First-principles data

Formula, Space group, Functional, Result
GaIr₇, "Fm3̄m, #225", rev-vdW-DF2, VRH shear modulus G 179.5 GPa; aggregate Young's modulus Y (VRH) 456.5 GPa; elastic stiffness coefficient c11 509.2 GPa; elastic stiffness coefficient c12 244.6 GPa; elastic stiffness coefficient c44 220.2 GPa; VRH Poisson's ratio 0.271
AlCuNiTi, "P3̄m1, #164", PBEsol, E_f -0.44 eV per atom